{"compound": "Ag2CuAl", "space_group": "I-4m2", "method": "PET-MAD-S 1.6 (machine-learned potential)", "elastic constant C44 [GPa]": 48.45, "Poisson's ratio (Hill average)": 0.399}
{"compound": "tetragonal ErO₄Ta", "space_group": "I4̄m2", "method": "MACE-MPA-0 (machine-learned potential)", "elastic constant C44 [GPa]": 34.20}
{"compound": "tetragonal Cd₂O₆SiTi", "space_group": "P4/mmm", "method": "SevenNet-l3i5 (machine-learned potential)", "elastic constant C44 [GPa]": 92.01}
{"compound": "trigonal AsGaInN", "space_group": "P3m1", "method": "PET-OMAD-S+D3(BJ) (machine-learned potential)", "elastic constant C44 [GPa]": 23.75}
{"compound": "rhombohedral PbSSeSn", "space_group": "R3m", "method": "PET-OMAD-S (machine-learned potential)", "elastic constant C44 [GPa]": 44.65, "Poisson's ratio (Hill average)": 0.298, "longitudinal speed of sound in a polycrystal [km/s]": 3.498, "transverse speed of sound in a polycrystal [km/s]": 1.877, "elastic Debye temperature [K]": 210.7}
{"compound": "tetragonal Ge₂SeTe", "space_group": "P4/mmm", "method": "MACE-MPA-0 (machine-learned potential)", "elastic constant C44 [GPa]": 17.36, "Poisson's ratio (Hill average)": 0.259, "longitudinal speed of sound in a polycrystal [km/s]": 4.100, "transverse speed of sound in a polycrystal [km/s]": 2.339, "elastic Debye temperature [K]": 265.1}
{"compound": "trigonal HfMoN₂", "space_group": "P3̄m1", "method": "PET-OMAD-S (machine-learned potential)", "elastic constant C44 [GPa]": 183.8, "Poisson's ratio (Hill average)": 0.271, "longitudinal speed of sound in a polycrystal [km/s]": 6.457, "transverse speed of sound in a polycrystal [km/s]": 3.618, "elastic Debye temperature [K]": 543.7}
{"compound": "cubic O₃SiSn", "space_group": "Pm3̄m", "method": "PBEsol", "elastic constant C44 [GPa]": 198.5, "Poisson's ratio (Hill average)": 0.254, "longitudinal speed of sound in a polycrystal [km/s]": 7.801, "transverse speed of sound in a polycrystal [km/s]": 4.477, "elastic Debye temperature [K]": 688.0}
{"compound": "KCuAs", "space_group": "P63/mmc", "method": "SevenNet-l3i5 (machine-learned potential)", "elastic constant C44 [GPa]": 11.03}
{"compound": "hexagonal ErSc", "space_group": "P6̄m2", "method": "PET-OMat-S (machine-learned potential)", "elastic constant C44 [GPa]": 26.99, "Poisson's ratio (Hill average)": 0.237, "longitudinal speed of sound in a polycrystal [km/s]": 3.529, "transverse speed of sound in a polycrystal [km/s]": 2.070, "elastic Debye temperature [K]": 225.8}
{"compound": "rhombohedral Co₄Rh", "space_group": "R3̄m", "method": "PET-OMat-S (machine-learned potential)", "elastic constant C44 [GPa]": 87.27}
{"compound": "Sn2GeSi", "space_group": "P3m1", "method": "PET-MAD-S 1.6 (machine-learned potential)", "elastic constant C44 [GPa]": 23.74}
{"compound": "tetragonal BaGe₂O₆Sr", "space_group": "P4/mmm", "method": "SevenNet-0 (machine-learned potential)", "elastic constant C44 [GPa]": 121.1}
{"compound": "rhombohedral Cu₂O₆TiW", "space_group": "R3̄", "method": "PET-MAD-S 1.6 (machine-learned potential)", "elastic constant C44 [GPa]": 96.73, "Poisson's ratio (Hill average)": 0.329, "longitudinal speed of sound in a polycrystal [km/s]": 6.663, "transverse speed of sound in a polycrystal [km/s]": 3.361, "elastic Debye temperature [K]": 514.1}
{"compound": "trigonal C₂ISc₃", "space_group": "P3̄m1", "method": "SevenNet-0 (machine-learned potential)", "elastic constant C44 [GPa]": 41.18, "Poisson's ratio (Hill average)": 0.267, "longitudinal speed of sound in a polycrystal [km/s]": 6.151, "transverse speed of sound in a polycrystal [km/s]": 3.470, "elastic Debye temperature [K]": 449.4}
{"compound": "B1 CZr", "method": "PBEsol", "elastic constant C44 [GPa]": 156.9, "Poisson's ratio (Hill average)": 0.207, "longitudinal speed of sound in a polycrystal [km/s]": 8.314, "transverse speed of sound in a polycrystal [km/s]": 5.051, "elastic Debye temperature [K]": 711.8, "measured": "C44 = 159.3 GPa (single crystal, 298 K, carbon-deficient, ZrC0.89 to ZrC0.94), Poisson's ratio = 0.19 (298 K), longitudinal speed of sound = 8.24 km/s (298 K), Debye temperature = 649 K (NaCl type, calorimetric)"}
{"compound": "Ag", "method": "revPBE", "elastic constant C44 [GPa]": 37.16, "Poisson's ratio (Hill average)": 0.357, "longitudinal speed of sound in a polycrystal [km/s]": 3.383, "transverse speed of sound in a polycrystal [km/s]": 1.593, "elastic Debye temperature [K]": 202.1, "measured": "C44 = 43.7 GPa (single crystal), Poisson's ratio = 0.37 (fcc, 298 K), longitudinal speed of sound = 3.6 km/s (isotropic), transverse speed of sound = 1590 m/s (from measured elastic properties), Debye temperature = 215 K (fcc)"}
{"compound": "h-NSc", "system": "started as wurtzite", "method": "PET-OMat-S+D3(BJ) (machine-learned potential)", "elastic constant C44 [GPa]": 128.6, "energy relative to the P63/mmc structure [meV/atom]": 0.00, "Poisson's ratio (Hill average)": 0.303, "longitudinal speed of sound in a polycrystal [km/s]": 8.473, "transverse speed of sound in a polycrystal [km/s]": 4.506, "elastic Debye temperature [K]": 632.9, "measured": "NSc (Fm-3m): Debye temperature = 721 K"}
{"compound": "rhombohedral LiTe₂Y", "space_group": "R3̄m", "method": "PET-OMat-S (machine-learned potential)", "elastic constant C44 [GPa]": 14.94, "Poisson's ratio (Hill average)": 0.251, "longitudinal speed of sound in a polycrystal [km/s]": 3.371, "transverse speed of sound in a polycrystal [km/s]": 1.943, "elastic Debye temperature [K]": 209.5}
{"compound": "trigonal O₄SiSn", "space_group": "P3̄m1", "method": "MACE-MPA-0 (machine-learned potential)", "elastic constant C44 [GPa]": 3.57, "Poisson's ratio (Hill average)": 0.425}
{"compound": "trigonal Co₃Rh₂Ru", "space_group": "P3m1", "method": "MACE-MPA-0 (machine-learned potential)", "elastic constant C44 [GPa]": 91.58, "Poisson's ratio (Hill average)": 0.289, "longitudinal speed of sound in a polycrystal [km/s]": 6.128, "transverse speed of sound in a polycrystal [km/s]": 3.336, "elastic Debye temperature [K]": 474.3}
{"compound": "hexagonal CoCu", "space_group": "P6̄m2", "method": "SevenNet-0 (machine-learned potential)", "elastic constant C44 [GPa]": 37.56, "Poisson's ratio (Hill average)": 0.349, "longitudinal speed of sound in a polycrystal [km/s]": 4.828, "transverse speed of sound in a polycrystal [km/s]": 2.326, "elastic Debye temperature [K]": 345.5}
{"compound": "Au", "method": "revPBE", "elastic constant C44 [GPa]": 36.59, "measured": "C44 = 42 GPa (cubic, single crystal, 296.5 K)"}
{"compound": "rhombohedral InN₂Sc", "space_group": "R3̄m", "method": "PET-OMat-S (machine-learned potential)", "elastic constant C44 [GPa]": 74.32}
{"compound": "tetragonal Ba₂BiNbO₆", "space_group": "P4/mmm", "method": "MACE-MPA-0 (machine-learned potential)", "elastic constant C44 [GPa]": 30.87}
{"compound": "cubic Cu₂TaTi", "space_group": "Fm3̄m", "method": "PBE", "elastic constant C44 [GPa]": 58.11, "Drude plasma energy (mean over directions) [eV]": 3.544, "resistivity times mean free path, ρλ (mean over directions) [10⁻¹⁶ Ω m²]": 11.11, "Poisson's ratio (Hill average)": 0.412}
{"compound": "trigonal La₂MoO₆", "space_group": "P3̄1m", "method": "PET-OMat-S (machine-learned potential)", "elastic constant C44 [GPa]": 55.61, "Poisson's ratio (Hill average)": 0.367, "longitudinal speed of sound in a polycrystal [km/s]": 5.817, "transverse speed of sound in a polycrystal [km/s]": 2.669, "elastic Debye temperature [K]": 364.0}
{"compound": "tetragonal Al₂BaO₆Ti", "space_group": "P4/mmm", "method": "MACE-MPA-0+D3(BJ) (machine-learned potential)", "elastic constant C44 [GPa]": 77.09}
{"compound": "Ta", "space_group": "Im-3m", "method": "r2SCAN+D3(BJ)", "elastic constant C44 [GPa]": 82.65, "measured": "C44 = 82.5 GPa (single crystal, 293 K, adiabatic)"}
{"compound": "K", "space_group": "Im-3m", "method": "PBE", "elastic constant C44 [GPa]": 2.74, "Poisson's ratio (Hill average)": 0.346, "measured": "C44 = 1.88 GPa (single crystal, 298 K, adiabatic), Poisson's ratio = 0.35 (bcc, polycrystal, derived from measured elastic moduli)"}
{"compound": "tetragonal BiCeMgSb", "space_group": "P4/nmm", "method": "PET-OMat-S (machine-learned potential)", "elastic constant C44 [GPa]": 27.30}
{"compound": "hexagonal CaLi₅", "space_group": "P6/mmm", "method": "SevenNet-0 (machine-learned potential)", "elastic constant C44 [GPa]": 10.48}